According to optB88-vdW//r²SCAN+rVV10, the reaction [C2F3O2]* + HfCl4 → Cl* + [C2F3O2]HfCl3* at a full inhibitor layer of CF3COOH (bound by CF3COOH → C2O2F3* + ½ H2; 6.1 per nm²), less one molecule per cell, on bare Cu(111) (1.48 nm² cell) (remark: not checked against measurements; the top may be a constrained point on the way into the layer) has an ETS − E(separated reactants) of -0.28 eV.
At the r²SCAN+rVV10 level, the ligand transfer F* + Hacac → acac* + HF, which hands acac to a top Ga atom (originally bonded to 5 F) on fivefold site of GaF3(01-12) (surface area of 2.01 nm² per cell) (remark: not checked against measurements) shows a reactant adsorption energy before reaction (negative means binding) of -2.27 eV, an energy of reaction between the separated reactants and the separated products of -1.12 eV and a reaction energy ΔE = E(separated products) − E(separated reactants), lowest-energy surface structure found of -1.24 eV.
According to collision-limit rate theory on PW6B95-D3(BJ)//ωB97X-D3(BJ), the gas-phase ligand exchange HfF4 + AlCl3 → HfClF3 + AlCl2F (remark: not checked against measurements; no saddle was found, and the real rate may be far lower; the pair may be trapped as a complex) has an upper limit to log₁₀ k at 100 °C (high-pressure limit, k in cm³ molecule⁻¹ s⁻¹) of -9.6, an upper limit to log₁₀ k at 200 °C (high-pressure limit, k in cm³ molecule⁻¹ s⁻¹) of -9.6, an upper limit to log₁₀ k at 300 °C (high-pressure limit, k in cm³ molecule⁻¹ s⁻¹) of -9.6 and an upper limit to log₁₀ k at 400 °C (high-pressure limit, k in cm³ molecule⁻¹ s⁻¹) of -9.5.
According to r²SCAN, an isolated [100] nanowire with a diameter of 1.23 nm, made of Ir (Fm-3m) (32 atoms per unit cell) has a fraction of bulk bonds broken in the ideal cut (bond cutoff 3.27 Å) of 22 % and a ratio of undercoordinated to total atoms Nuc/N_tot for the ideal bulk truncation of 62 %.
At the r²SCAN on HSE06 geometries level, the complex formed by a Zn-on-Ga antisite defect and the H interstitial in InGaZnO4 (P2/m) (Ga and Zn ordered in rows, charge +1, spin 1/2, about C1 symmetry, nucleus: In with 6 O at 2.15 to 2.24 Å, 4.66 Å from the atom with the most spin) shows an indium-115 quadrupole coupling constant eQV_zz/h of 177 MHz and a ∫(ρ↑ − ρ↓) dV over the atom's Voronoi cell of -0.001 electrons.
According to optB88-vdW//rev-vdW-DF2, decomposition of surface-bound CH3CH to CH2CH* and H* on Ru/Si-terminated CsCl-type RuSi (110) (remark: the same calculation in rev-vdW-DF2 missed its lab check) has an ETS − EIS, with the adsorbed reactant as initial state of 0.47 eV.
At the ωB97M-V//ωB97X-D3(BJ) level, the Ge(O)H + H⁺ + 2e⁻ channel in the electron ionization of gas-phase Ge(O)H2 (remark: not checked against measurements) shows a thermochemical onset at 0 K of 16.32 eV.
At the r²SCAN level, an O atom (bonded to 2 In and 2 Zn; 3.41 Å from the defect) at an O vacancy (charge 0; the missing O was bonded to 1 In and 3 Zn; nearest metals In at 1.5 Å, Zn at 1.8 Å, Zn at 1.9 Å, Zn at 2.6 Å and Zn at 3.0 Å) in amorphous InGaZnO_x (In/Ga/Zn molar ratio 5/1/6) (remark: not checked against measurements; a learned potential made the glass; with the core hole its sign may differ) shows an initial-state contribution to the O 1s binding energy shift from the average over O atoms in the defect-free film of -0.06 eV and an O 1s BE shift (initial state only, same atom, defective minus pristine) of 0.03 eV.
At the r²SCAN+rVV10 level, a free-standing (101)-cut membrane of rutile-structured TiO2 (P42/mnm) comprising 6 cationic layers (double-sided adsorption, 5 H2O per side per (2×1) cell of 50 Å²) (remark: not checked against measurements; some molecules are loosely bound and turn easily; sensitive to the arrangement of H) shows an effective co-ordination number of cation layer 1, counting inwards from the face whose vacuum level is higher of 5.4, an effective co-ordination number of cation layer 2, counting inwards from the face whose vacuum level is higher of 5.9, an effective co-ordination number of cation layer 3, counting inwards from the face whose vacuum level is higher of 5.9, an effective co-ordination number of cation layer 4, counting inwards from the face whose vacuum level is higher of 5.9, an effective co-ordination number of cation layer 5, counting inwards from the face whose vacuum level is higher of 5.9 and an effective co-ordination number of cation layer 6, counting inwards from the face whose vacuum level is higher of 5.4.
According to transition-state theory with Eckart tunneling on PW6B95-D3(BJ)//ωB97X-D3(BJ), the addition reaction MoO2I2 + CH3OH → MoO(CH3O)(OH)I2 in the gas phase (remark: not checked against measurements; may be far slower at low pressure) has a log10 k at 100 °C (high-pressure limit, k in cm³ molecule⁻¹ s⁻¹) of -23.6, a log10 k at 200 °C (high-pressure limit, k in cm³ molecule⁻¹ s⁻¹) of -21.8, a log10 k at 300 °C (high-pressure limit, k in cm³ molecule⁻¹ s⁻¹) of -20.5 and a log10 k at 400 °C (high-pressure limit, k in cm³ molecule⁻¹ s⁻¹) of -19.6.
According to r²SCAN, an O atom (bonded to 1 In, 1 Ga and 1 Zn at 1.81 to 2.04 Å) in amorphous InGaZnO_x (In/Ga/Zn molar ratio 2/1/1) (pristine structure from quench run 5) (remark: such values missed their lab check; a learned potential made the glass) has a NQCC C_Q for ¹⁷O of 4.02 MHz and a quadrupolar asymmetry of 0.66.
At the PBEsol on r²SCAN+rVV10 geometries level, Y substituting for Hf paired with an O vacancy at the 180° domain wall on (010) in polar orthorhombic (Pca2₁) HfO2 (tetragonal order retained and polar layers in registry across the DW, defect charge +1, sites (0, 0, 0) and (0.25, -0.25, -0.25) of the nonpolar reference cell, O site coordination 3, 1 pair/53 Å² of DW, DW propagation by intra-tetrahedral O displacement) (remark: not checked against measurements) shows a clean-wall barrier for an equal wall area of 0.234 eV.
At the HSE06 on r²SCAN+rVV10 geometries level, wurtzite AlN alloyed with B at 16.7% of the cation sites ((0001) film, +2% biaxial strain, one Al40B8N48 SQS, lowest-barrier unconstrained switching path found, 48 f.u.) shows a theoretical bandgap energy (at the transition state) of 5.08 eV.
At the transition-state theory on r²SCAN+rVV10 level, the reaction O-H* + RuO4 → O-RuO3(OH)* on methylated a-SiO2 (SiOCH model) with 2.8 Si-CH3 and 1.4 OH per nm² (1.45 nm² supercell, gas pressure 10 Pa) (remark: this method missed its lab check on sticking probabilities; a lower, reacted state exists; one patch of a glass that a learned potential made; the slab may have a lower form; with estimated vibrations) shows a lg(A/s⁻¹) for the forward reaction of the adsorbed reactant, T = 250 °C of 11.5 and a base-10 logarithm of the unimolecular rate constant from the adsorbed state in s⁻¹ at 250 °C of -0.4.
According to rev-vdW-DF2, cyclo-CCCHCHCH adsorbed on Ru(10-11) has a net Bader charge of the adsorbate of -0.80 e, a Δφ on adsorption at 0.93 nm² per adsorbate of -0.41 eV and a top harmonic vibrational frequency of the adsorbed species of 3079 1/cm.
At the r²SCAN+rVV10 level, the etch step *WCl4 + *Cl → WCl5(g) (the W is an adatom, and takes Cl from the terrace) on W(110) at a terrace loading of 3.5 Cl/nm² (surface area of 1.13 nm² per cell) (remark: not checked against measurements) shows a ΔE_rxn (to adsorbed products) of 0.86 eV and an E_rxn to the adsorbed product (lowest-energy configuration found) of 0.81 eV.
According to optB88-vdW//rev-vdW-DF2, the reaction CFO* → CO* + F* on Rh(211) (remark: the same calculation in rev-vdW-DF2 missed its lab check; the saddle is mainly another motion than the bond's breaking) has an ETS − EIS, with the adsorbed reactant as initial state of 0.36 eV.
At the r²SCAN+rVV10//rev-vdW-DF2 level, the reaction 3 Al3Ti(s) + Ti(N(CH3)2)2Cl2(g) → 2/3 AlCl3(s) + 2 AlN(s) + 4 TiC(s) + 19/3 Al(s) + 6 H2(g) (remark: this method missed its lab check, putting depositions too far uphill) shows a ZPE-uncorrected reaction energy (electronic energies only) of -6.30 eV, a Gibbs free energy change at 200 °C for gaseous reactants and products each at 1 bar of -9.87 eV, a Gibbs free energy change at 300 °C for gaseous reactants and products each at 1 bar of -10.33 eV and a Gibbs free energy change at 400 °C for gaseous reactants and products each at 1 bar of -10.80 eV.
At the LAK + Boltzmann transport with a constant mean free path level, D023-ZrGa3 (geometry optimized at the r²SCAN level) (remark: the same calculation in r2SCAN missed its lab check; so anisotropic that a polycrystal's value can lie far from the mean) shows an ordinary low-field Hall coefficient RH for B ∥ a at 295 K (negative for electrons) of -0.867 ×10⁻¹⁰ m³/C, a low-field ordinary RH (295 K, H ∥ c) of -0.452 ×10⁻¹⁰ m³/C and an ordinary ⟨RH⟩ (295 K, B → 0, orientation average) of -0.729 ×10⁻¹⁰ m³/C.
At the HSE level, a Zr atom (bonded to 7 O at 2.00 to 2.33 Å; 3.0 Å from the defect's centre; 1.1 Å into the orthorhombic Hf0.5Zr0.5O2 from the interface) at interstitial H (charge +1; 1.4 Å into the amorphous SiO2 from the interface) in a stack of o-phase Hf0.5Zr0.5O2(100) on an amorphous SiO2 layer (remark: one small model of the interface; the alloy is an ordered stand-in) shows an IAO atomic charge of zirconium in the electronic ground state of 1.67 e.
According to ωB97X-D3(BJ), the activated complex in the gas-phase conversion of Al(CH3)3 and Si(OH)(CH3)(OSiH3)2 into Al(OSi(CH3)(OSiH3)2)(CH3)2 and CH4 (singlet path; second reactant: a molecular model of a silanol beside a methyl; surface modeled: a low-k organosilicate) has an imaginary frequency magnitude of 1113 1/cm, a d(Al–H) of the additional bond between the reactants of 1.81 Å, a MBO of the extra Al–H bond between the two reactants of 0.14 and a Hirshfeld fragment charge (first reactant) of -0.03 e.
At the HSE06-D3(BJ)//r²SCAN+rVV10 level, the reaction P2(g) → P2* (adsorption of a growth species) on H-covered GaP(001)-2×2 (one H on each dimer, 1.18 nm² cell) (remark: not checked against measurements) shows an adsorption energy (negative if bound) of -0.80 eV.
According to LAK ΔSCF on r²SCAN geometries, a Ga atom (with a share of the trapped electrons; neighbours O at 1.92, 1.95 and 1.97 Å; nearest metal Ga at 2.36 Å; 2.71 Å from the defect) at an O vacancy holding one H (charge -1; as H on metal; the missing O was bonded to 3 Ga; nearest metals Ga at 1.7 Å, Ga at 1.9 Å, Ga at 2.2 Å, Ga at 2.7 Å and Ga at 3.2 Å) in amorphous form of Ga2O3 (remark: not checked against measurements; a learned potential made the glass; metals trap two of the electrons, and in HSE06 such forms are almost never as stable as charge +1; without the cell's charged background, about 0.2 eV higher per unit of positive charge) has a Ga 2p core-level shift (CLS) from the mean Ga binding energy in the pristine film of -0.80 eV.
At the r²SCAN+rVV10 level, the etch step (*N)2(*NH)Si(OH) + HF(g) → (*N)2(*NH)SiF + H2O(g) (HF replacing OH) on β-Si3N4(0001) with 6.0 NH2 and 6.0 NH per nm² (1.50 nm² cell) (remark: not checked against measurements) shows an E_ads of the reactant (negative if bound) of -0.73 eV, a net energy change from isolated reactants to isolated products of -0.28 eV, a reaction energy from separated reactants to adsorbed products of -0.82 eV and a desorption energy of the gas-phase product of 0.54 eV.